Simulation summary

SrBr2 in Pnma / HSE06 / calculated band gap: 5.69 eV
Ca4Te3S in No. 13 / r2SCAN+rVV10 / mean Bader charge on calcium atoms: 1.49 e / mean Bader charge on tellurium atoms: -1.46 e / mean Bader charge on sulfur atoms: -1.56 e